DFT results

When SrHOBr (space group C2/m, #12) is calculated with evGW@r2SCAN, the calculated widest gap near the Fermi level is 7.586 eV and the calculated gap between filled and empty levels is 7.586 eV.